Computed values

According to GGA-PBEsol, a neutral Y-on-Al antisite in YPd2Al (P63/mmc) (32-atom cell, from the pure elements) has an energy of formation of 0.93 eV. According to HSE06 hybrid DFT, the (001) surface of FrCdI3 (C2/m) (18.2 Å film) has a calculated E_g^dir of 4.016 eV. According to r2SCAN-L, the Ru₆NbTi₅(001) surface (Immm) (19.5 Å thick layer) has an E_vac − E_F of 4.41 eV. At the r2SCAN meta-GGA level, a cadmium atom occupying a titanium lattice site (Cd_Ti) in Ti₄O₅ (I4/m) (25% Cd-doped) shows a near-Fermi-level density of states (DOS, window half-width ≈ 0.4 eV) of 0.339 states/eV per atom.